Crystal; Symmetry; Case; Method; Remark; N↑ − N↓ summed over all Al atoms [electrons]; N↑ − N↓ summed over all H atoms [electrons]; N↑ − N↓ summed over all N atoms [electrons]; N↑ − N↓ summed over all O atoms [electrons]
θ-Al₂O₃; C2/m, monoclinic; (Hᵢ + N_O) complex, -1 charge state, spin-1/2, at the O site with 3 Al neighbors at an average distance of 1.83 Å, near-Cs symmetry; PBEsol on HSE06 geometries; this charge is never the stable one; 0.36; 0.21; 0.10; 0.33